Computed values

| formula | symmetry | system | functional | remark | result | measured |
|---|---|---|---|---|---|---|
| AlGa$_{2}$PAs$_{2}$ | I$\bar{4}$m2, #119 | - | SevenNet-l3i5 (machine-learned potential) | - | lowest zone-center optical phonon frequency (negative if imaginary) 85.61 cm^-1 | - |
| Cs$_{3}$KAu$_{2}$AsP | Pm, #6 | under biaxial strain of +2% in the (001) plane | DFT-PBEsol | without LO-TO splitting | highest optical phonon frequency at Γ 293 cm^-1 | - |
| TiNbRu$_{2}$ | P4/mmm, #123 | +2.4% [100]/[001] shear strain | WC | - | density of electronic states g(E) within roughly 0.2 eV on either side of the Fermi level 1.067 states/eV per atom; average v$_{F}$ 3.121 10⁵ m/s | - |
| lutetium oxyfluoride | P2$_{1}$/c, #14 | - | DD-RSH-CAM+SOC | - | computed electronic band gap 8.53 eV | - |
| Hf$_{2}$CoCuGe$_{2}$ | P3m1, #156 | - | MACE-MPA-0 (machine-learned potential) | - | bulk modulus B 147 GPa | - |
| Re$_{2}$CoZn | P4mm, #99 | - | DFT (LDA) | - | net magnetization 0.18 μ_B/atom | - |
| Y$_{2}$AgGe | Amm2, #38 | - | MACE-MPA-0 (machine-learned potential) | without LO-TO splitting | highest optical phonon frequency at Γ 163 cm^-1 | - |
| Ba$_{2}$Y$_{2}$LiAg$_{3}$ | I4mm, #107 | - | DFT-r2SCAN | without LO-TO splitting | highest optical phonon frequency at Γ 295 cm^-1 | - |
| zinc sulphide | P6$_{3}$mc, #186 | under biaxial strain of +3% in the (0001) plane | PBEsol0 | - | computed min. direct gap 3.545 eV | unstrained ZnS (cubic, F-43m): band gap 3.68 eV (298 K) |
| Ta5Pd | Cmmm | - | MACE-MPA-0 (machine-learned potential) | - | volume 17.7 Å³/atom | - |
| Sn$_{2}$GeSi | C2, #5 | uniaxial strain ∥ [100]: +2.4%, transverse dimensions constant | DFT-PBEsol | - | lowest zone-center optical phonon frequency (negative if imaginary) 52.31 cm^-1 | - |
| In$_{4}$Al$_{3}$N$_{7}$ | R3m, #160 | - | DFT-HSE06 | - | volume 13.2 Å³/atom | - |